optB88-vdW predicts that the (11-20) surface of FePt2Ni2 [R3m] (5.3 Å film) has a density of states within about 0.2 eV of the Fermi level of 1.452 states/eV per atom, a spin polarisation near the Fermi level of -73.20 % and a largest spin moment on one atom of 3.119 μB.
r2SCAN+D3(BJ)-ATM gives a CO2Ti6(001) slab [Pnnm] (13.3 Å thick film) a work function of 3.15 eV.
DFT (PBEsol) gives the neutral point defect F_{i} in lithium strontium chromium fluoride LiSrCrF6 [P312] (27 atoms/cell) a net spin moment of the cell of 8 μB and a largest spin moment on one atom of 2.776 μB.
HSE06+D3(BJ) predicts that the point defect Mo_{Hf} in hafnium telluride HfTe [P4/nmm] (substituted fraction x = 1/16) (remark: doubtful: it relaxed to a cell whose proportions differ from the given one's by over 8%) has a substitution energy of 2.82 eV.